silicon, sulfur substitutional, charge +1, spin 1/2, about C3v symmetry, nucleus: Si with 3 Si at 2.35 Å and 1 S at 2.42 Å, 3.97 Å from the atom with the most spin by PBEsol on HSE06 geometries (remark: the isotropic part lacks core polarization) -> isotropic ²⁹Si hyperfine coupling a -15.7 MHz, axial ²⁹Si hyperfine coupling b (A∥ = a + 2b) -9.04 MHz
β-Si3N4 (space group P63/m), B on Si's site next to a vacancy of N, charge -1, spin 1/2, on the N site with 3 Si at a mean 1.73 Å, about Cs symmetry, nucleus: Si with 3 N at 1.81 to 1.83 Å, with the most spin, mean of 2 alike by r²SCAN on HSE06 geometries (remark: this charge is never the stable one; the isotropic part lacks core polarization) -> isotropic ²⁹Si hyperfine coupling a -977 MHz, axial ²⁹Si hyperfine coupling b (A∥ = a + 2b) -29.3 MHz
4H-silicon carbide, vacancy on the silicon sublattice, 4H polytype, charge -1, spin 3/2, on the hexagonal site of Si, about C3v symmetry, nucleus: Si with 4 C at 1.88 to 1.89 Å, 4.74 Å from the atom with the most spin, mean of 3 alike by HSE06 hybrid DFT (remark: the isotropic part lacks core polarization) -> isotropic ²⁹Si hyperfine coupling a 0.61 MHz, axial ²⁹Si hyperfine coupling b (A∥ = a + 2b) -0.06 MHz
alpha-quartz SiO2 (space group P3221), Sn on Si's site next to interstitial O, charge +1, spin 1/2, about C1 symmetry, nucleus: Si with 4 O at 1.59 to 1.62 Å, 5.17 Å from the atom with the most spin by r²SCAN on HSE06 geometries (remark: the isotropic part lacks core polarization) -> isotropic ²⁹Si hyperfine coupling a 0.53 MHz, axial ²⁹Si hyperfine coupling b (A∥ = a + 2b) -0.13 MHz